O1 Pb2 S3 Sn2, 2D slab | PBE (remark: doubtful: the cell and its end members may not have kept one structure) | ΔE_mix vs. isostructural 2D PbSnO2 and 2D PbSnS2: 66.84 meV/atom